Calculated properties

LAK + Boltzmann transport with a constant mean free path gives LaIrP [I4_1md, tetragonal] (r²SCAN geometry) (remark: the same calculation in r2SCAN missed its lab check; a component's sign depends on the scattering that is assumed) a weak-field ordinary Hall coefficient at 295 K with the magnetic field along the a axis of 2.65 ×10⁻¹⁰ m³/C, a weak-field ordinary Hall constant at 295 K for a c-axis field (positive if hole-like) of 1.01 ×10⁻¹⁰ m³/C and a low-field ordinary Hall constant at 295 K, averaged over field directions (positive if hole-like) of 2.10 ×10⁻¹⁰ m³/C.